{"formula": "4H-silicon carbide", "case": "(Al_Si + V_C) complex, 4H polytype, charge -2, spin 1/2, on the hexagonal site of Si and the quasi-cubic site of C, about Cs symmetry, nucleus: C with 4 Si at 1.89 to 1.90 Å, 4.82 Å from the atom with the most spin, mean of 2 alike", "xc": "DD-PBE0 on HSE06 geometries", "isotropic ¹³C hyperfine coupling a [MHz]": 2.97, "axial ¹³C hyperfine coupling b (A∥ = a + 2b) [MHz]": 0.30, "net spin on the atom (in its Voronoi cell) [electrons]": 0.003}